Simulation summary

Crystal	Case	Theory	Remark	(+2/0) charge transition level above the VBM of 4H-SiC [eV]
C on Si's site near the interface of SiO2 on the polar faces of 4H-SiC	0.8 Å into the 4H-SiC from interface 1, the Si face, (0001), of 4H-SiC against SiO2, at a site bonded to 3 C + 1 O	r2SCAN	one site in one model; includes a wider rearrangement of the stack; the same calculation in HSE06 missed its lab check	0.18